* Ba2UO2(PO4)2 [P-1], temp. 300 K: r2SCAN median heat-carrier MFP 23 nm, median heat-carrier speed 2.1 km s⁻¹, median lifetime of the phonons responsible for heat conduction 7.5 ps
* SrS3 (strontium trisulfide) [Aea2]: r2SCAN and r2SCAN+rVV10 static εr 10.7
* Ba3B2N4 (barium nitridoborate) [P2_12_12_1]: r2SCAN (remark: signs depend on the cell's orientation) SHG tensor component d14 0.04 pm/V
* PbAs2O6 [P-31m], temp. 300 K: r2SCAN cubic anharmonicity of the forces at classical thermal amplitudes as a percentage of the harmonic term 11, 100 × τ_4ph⁻¹/τ_total⁻¹ for heat-carrying modes 8, percentage of κ_lat carried by phonon coherences 3
* Sr4Hf3O10 [I4/mmm], electrons: r2SCAN with spin–orbit coupling maximum S²σ/τ at 300 K 4.6 ×10¹⁰ W/(m K² s), maximum S²σ/τ at 600 K 13 ×10¹⁰ W/(m K² s), maximum S²σ/τ at 900 K 29 ×10¹⁰ W/(m K² s)
* Ge3Si13 [P1]: HSE06 with spin–orbit coupling Seebeck coefficient S (undoped, DOS scattering, 600 K) 19 μV/K, Seebeck coefficient S (undoped, DOS scattering, 900 K) 39 μV/K
* AgInTeS4 [Imma], electron carriers: r2SCAN with spin–orbit coupling (remark: The undoped crystal's own electrons and holes change the coefficient by 10 μV/K or more up to 10¹⁸ per cm³ at 900 K, and the second set's often at heavier doping and lower temperature too. Those values hang on the gap, and on giving electrons and holes the same relaxation time. r2SCAN usually makes a gap too narrow. HSE06 gives these bands a gap of 1.16 eV) maximum S²σ/τ at 300 K 5.2 ×10¹⁰ W/(m K² s), maximum S²σ/τ at 600 K 15 ×10¹⁰ W/(m K² s), maximum S²σ/τ at 900 K 25 ×10¹⁰ W/(m K² s)
* CeB2C [R-3m]: r2SCAN (remark: without LO-TO splitting) highest Γ-point phonon frequency 1356 cm⁻¹
* Yb2RuH6 [Fm-3m]: r2SCAN phonon contribution to the Helmholtz free energy (T = 50 K) 136 meV/atom, phonon contribution to the Helmholtz free energy (T = 100 K) 134 meV/atom, phonon contribution to the Helmholtz free energy (T = 200 K) 125 meV/atom, phonon contribution to the Helmholtz free energy (T = 298 K) 111 meV/atom, phonon contribution to the Helmholtz free energy (T = 600 K) 42 meV/atom, phonon contribution to the Helmholtz free energy (T = 1000 K) -92 meV/atom
* denningite-type CuMnTe4O10: r2SCAN+U rms atomic displacement of copper per Cartesian direction at 298 K 0.100 Å, rms atomic displacement of manganese per Cartesian direction at 298 K 0.096 Å, rms atomic displacement of tellurium per Cartesian direction at 298 K 0.089 Å, rms atomic displacement of oxygen per Cartesian direction at 298 K 0.111 Å
* Rb2CuCl3 [Pnma], free holes: r2SCAN with spin–orbit coupling (remark: The holes are so heavy that they may hop rather than move in bands, which the calculation assumes) Seebeck coefficient α for a doping density of 1e+18/cm³ at 600 K 813 μV/K, Seebeck coefficient α for a doping density of 1e+19/cm³ at 600 K 614 μV/K, Seebeck coefficient α for a doping density of 1e+20/cm³ at 600 K 416 μV/K, Seebeck coefficient α for a doping density of 1e+21/cm³ at 600 K 218 μV/K
* Cs2CdFe(CN)6 [Fm-3m], free holes: r2SCAN with spin–orbit coupling (remark: The holes are so heavy that they may hop rather than move in bands, which the calculation assumes) Seebeck coefficient α for a doping density of 1e+18/cm³ at 600 K 799 μV/K, Seebeck coefficient α for a doping density of 1e+19/cm³ at 600 K 601 μV/K, Seebeck coefficient α for a doping density of 1e+20/cm³ at 600 K 402 μV/K, Seebeck coefficient α for a doping density of 1e+21/cm³ at 600 K 202 μV/K
* Rb2PtAs2 [Cmcm]: r2SCAN+rVV10 average self-force constant of Rb 29 N/m, average self-force constant of Pt 135 N/m, average self-force constant of As 124 N/m
* CuCrSe2 (copper chromium diselenide) [R3m]: r2SCAN average vibrational frequency of the copper atoms 117 cm⁻¹, average vibrational frequency of the chromium atoms 211 cm⁻¹, average vibrational frequency of the selenium atoms 159 cm⁻¹
* Ba4HfAs4 [P4_2/nmc], temp. 300 K: r2SCAN+rVV10 median heat-carrier MFP 34 nm, median heat-carrier speed 1.6 km s⁻¹, median lifetime of the phonons responsible for heat conduction 17 ps
* C4H10CaN2O10 [C2/c], electron carriers: HSE06 with spin–orbit coupling (remark: The electrons are so heavy that they may hop rather than move in bands, which the calculation assumes) Seebeck coefficient α for a doping density of 1e+18/cm³ at 600 K -748 μV/K, Seebeck coefficient α for a doping density of 1e+19/cm³ at 600 K -550 μV/K, Seebeck coefficient α for a doping density of 1e+20/cm³ at 600 K -351 μV/K, Seebeck coefficient α for a doping density of 1e+21/cm³ at 600 K -153 μV/K